PBEsol run on Sc3IrZn2 (I4/mmm, #139), I4/mmm atomic arrangement with 67% mixed pairs finished: ΔEf = -0.6 eV per atom
r2SCAN run on Ti5MoCo4 (P4/mmm, #123) finished: calculated band gap Eg = 0.0 eV
LDA run on As2S2Se (R-3m, #166) (remark: doubtful: it includes the strain energy of another functional's geometry) finished: ΔEf = -0.2 eV per atom
OFR2 run on Sn3Si2C3 (Fmm2, #42) finished: electronic DOS in a window of about ±0.2 eV centered on the Fermi energy = 0.552 states/eV per atom
r2SCAN+D3(BJ) run on ZrTi2SnTe8 (P2, #3) finished: volume per atom = 30 Å^3/atom
r2SCAN run on LaSc2Si4 (Immm, #71), biaxially strained by -1.5% in the (001) plane finished: unit-cell edge length a = 3.776 Å, cell length b = 4.161 Å, cell parameter along the c axis = 17.10 Å, ρ_calc = 4.218 g cm⁻³, nearest-neighbor distance averaged over all atoms = 2.580 Å, minimum first-shell distance around Sc = 2.734 Å
PET-MAD-S 1.6 (machine-learned potential) run on KCuF6 (R-3, #148) finished: elastic stiffness coefficient c44 = 4.62 GPa, Poisson's ratio νH in the Hill approximation = 0.356, longitudinal acoustic velocity (polycrystalline average) = 3.214 km s⁻¹, transverse elastic wave velocity in the polycrystal = 1.519 km s⁻¹, ΘD (elastic) = 213.2 K
EAM (force field) run on Fe2Pt3Ni7 (C2/m, #12) finished: minimum optical phonon frequency ω_min at the Γ point (imaginary modes negative) = 72.93 cm^-1
r2SCAN+SOC run on PtAgIr6 (P4/mmm, #123) finished: electronic DOS in a window of about ±0.2 eV centered on the Fermi energy = 1.343 states/eV per atom
HSE06 run on Y2ScAlO6 (C2/m) finished: mean bond length between the Y site and its 5 nearest neighbours = 2.292 Å
optB88-vdW run on HfGa2 (Cmcm, #63) (remark: doubtful) finished: electronic DOS in a window of about ±0.2 eV centered on the Fermi energy = 0.529 states/eV per atom
PBEsol run on Au4MnTe4 (I-42m) (remark: without LO-TO splitting) finished: highest Γ-point phonon frequency = 186 cm^-1